First-principles data

According to self-consistent phonons (a learned potential corrected by r²SCAN, on DFT's structure as the potential relaxed it when warm), Ca2BiF (P4/nmm) (temperature: 300) has an anharmonicity σ, without zero-point motion, at 300 K by SCPH in a potential corrected to r2SCAN of 0.46.